Calculated properties

crystal; symmetry; case; functional; result
MgCd3ZnTe5; R3m; -; PBEsol; min. optical phonon freq. at Γ (imag. as negative) 19.80 1/cm
Ga2MgGeN4; Pmm2; point defect Ge(Ga)^{×}, 32-atom cell, from the pure elements; PBEsol; formation energy 1.68 eV
MoHfO5(1 0 0); Pmn2_1; 9.6 Å film; PBE0@PBE; computed direct band gap 4.105 eV
BiSbI6; R3; freestanding sheet, 3 layers; HSE06@PBE; computed electronic band gap 2.78 eV